| crystal | space group | method | remark | enthalpy of mixing ΔH_mix from the C2/m end members Mg3Au2Ge4 and Mg3Au2In4 [meV atom⁻¹] |
|---|---|---|---|---|
| magnesium gold indium germanide Mg3Au2In3Ge | Cm | DFT (r2SCAN) | doubtful: it includes the strain energy of another functional's geometry | 7.296 |